Computed values

[LAK on r²SCAN geometries] non-crystalline InGaZnO₄ formed by cooling at 270 kelvin per picosecond, O atom (bonded to 1 In, 1 Ga and 2 Zn; 2.98 Å from the defect) at an O vacancy holding two H (charge +2; as one H on metal and a hydroxyl; the missing O was bonded to 2 Ga and 1 Zn; nearest metals Ga at 1.8 Å, Zn at 1.9 Å, Ga at 2.4 Å, In at 2.8 Å and Zn at 3.6 Å) (remark: such values missed their lab check; a learned potential made the glass; includes a lasting rearrangement of the glass): ¹⁷O quadrupole coupling constant (C_Q) = -3.29 MHz